DFT results

r2SCAN+rVV10 predicts that the band of the O-H stretch of hydrogen-bonded OH bonded to Si (one mode per cell) at the reacting site after the step O-H* + HfCp2Cl2 → O-Hf(C5H5)2Cl* + HCl on SiO2(101) (α-cristobalite, 4.9 single silanols/nm²) (A_cell = 1.6 nm²) (remark: such values missed their lab check in r2SCAN+rVV10; the product may have lower forms; rough for a hydrogen-bonded group) has an anharmonic vibrational frequency in the Morse approximation of 3330 cm⁻¹.
r2SCAN+rVV10 gives the band of the O-H stretch of hydrogen-bonded OH bonded to Si (3 modes per cell) at the reacting site before the step O-H* + HfCl4 → O-HfCl3* + HCl on (0001) surface of β-Si3N4 bearing 6.0 OH and 6.0 NH per square nanometer (A_cell = 1.5 nm²) (remark: such values missed their lab check in r2SCAN+rVV10; rough for a hydrogen-bonded group) an anharmonic vibrational frequency in the Morse approximation of 3392 cm⁻¹.
r2SCAN+rVV10 gives the band of the O-H stretch of hydrogen-bonded OH bonded to Hf and two La (one mode per cell) at the reacting site before the step O-H* + O-HfCl3* → (O)2HfCl2* + HCl (earlier: HfCl4 binds at O-H and loses Cl as HCl) on hydroxylated hexagonal La2O3(0001), with 10.0 OH per nm² (1.2 nm² cell) (remark: such values missed their lab check in r2SCAN+rVV10; one of several forms of this termination; rough for a hydrogen-bonded group) an anharmonic vibrational frequency in the Morse approximation of 3404 cm⁻¹.
r2SCAN+rVV10 gives the band of the O-H stretch of weakly hydrogen-bonded OH bonded to Ga and In (one mode per cell) at the reacting site before the step O-Si(SiCl3)Cl2* + H2O → O-Si(SiCl3)Cl(OH)* + HCl (earlier: Si2Cl6 binds at O-H and loses Cl as HCl; SiCl3 = trichlorosilyl) on amorphous InGaZnO4 with 6.9 OH/nm² (A_cell = 1.2 nm²) (remark: such values missed their lab check in r2SCAN+rVV10; one small patch, and a learned potential made the glass; rough for a hydrogen-bonded group) an anharmonic vibrational frequency in the Morse approximation of 3515 cm⁻¹.
r2SCAN+rVV10 gives the band of the O-H stretch of weakly hydrogen-bonded OH bonded to two Zr (2 modes per cell) at the reacting site after the step O-H* + HfCl4 → O-HfCl3* + HCl on OH-terminated monoclinic ZrO2(001) (7.5 bridging OH nm⁻²) (A_cell = 1.1 nm²) (remark: such values missed their lab check in r2SCAN+rVV10; the product may have lower forms; rough for a hydrogen-bonded group) an anharmonic vibrational frequency in the Morse approximation of 3531 cm⁻¹.
r2SCAN+rVV10 predicts that the band of the O-H stretch of hydrogen-bonded OH bonded to Hf and Si (the higher in wavenumber of 2 such; one mode per cell) at the reacting site after the step O-H* + Hf(NMe2)4 → O-Hf(NMe2)3* + HNMe2 on (0001)-oriented SiC (4H polytype) with one OH bonded to each uppermost silicon atom (A_cell = 1.0 nm²) (remark: an idealized termination; the product may have lower forms; rough for a hydrogen-bonded group) has an anharmonic vibrational frequency in the Morse approximation of 3355 cm⁻¹.
r2SCAN+rVV10 predicts that the band of the O-H stretch of hydrogen-bonded OH bonded to two Hf (2 modes per cell) at the reacting site before the step O-H* + Si2Cl6 → O-Si(SiCl3)Cl2* + HCl (SiCl3 = trichlorosilyl) on hydroxylated (-111) face of monoclinic-phase HfO2 with singly coordinated OH at 2.3 nm⁻² and bridging OH at 2.3 nm⁻² (A_cell = 1.3 nm²) (remark: such values missed their lab check in r2SCAN+rVV10; rough for a hydrogen-bonded group) has an anharmonic vibrational frequency in the Morse approximation of 2811 cm⁻¹.
r2SCAN+rVV10 gives the band of the O-H stretch of hydrogen-bonded OH bonded to two Al (one mode per cell) at the reacting site after the step O-H* + HfCl4 → O-HfCl3* + HCl on hydroxylated alpha-Al2O3 (0001) carrying 15.3 × 10¹⁴ bridging OH/cm² (A_cell = 1.4 nm²) (remark: such values missed their lab check in r2SCAN+rVV10; the product may have lower forms; rough for a hydrogen-bonded group) an anharmonic vibrational frequency in the Morse approximation of 3498 cm⁻¹.